Computed values

At the PBE0-D3(BJ)//ωB97X-D3(BJ) level, gaseous ZrCpCl2 (name: dichloro(cyclopentadienyl)zirconium) (remark: not checked against measurements; a ground state's spin is unsure) shows an electron affinity E(optimized neutral) − E(optimized anion) of 0.97 eV and a vertical detachment energy of the anion of 1.21 eV.